First-principles data

[transition-state theory on r2SCAN+rVV10] single adsorbed Cu atom on Cu(111) surface-alloyed with Pt to 25% of the top layer (remark: not checked against measurements; the added element's arrangement is assumed): single-path hopping rate in the most favorable direction at 25 °C = 3.6e+10 s⁻¹, single-path hopping rate in the most favorable direction at 100 °C = 8.4e+10 s⁻¹